dehydrated amorphous SiO2 with strained, exposed Si sites and 1.4 free OH/nm², C atom (in C6H10; bonded to 2 C, and to Si of the surface) of reacted 3-hexyne (inserted into a surface Si-O bond), areal coverage of 0.69 per square nanometer by HSE06 ΔSCF on r2SCAN+rVV10 geometries (remark: not checked against measurements; one small patch, and a learned potential made the glass; the surface is metastable, as it has a lower form; other products may be lower) → core-level C 1s binding-energy shift (relative to C bonded to 2 C in gaseous hexyne) -0.51 eV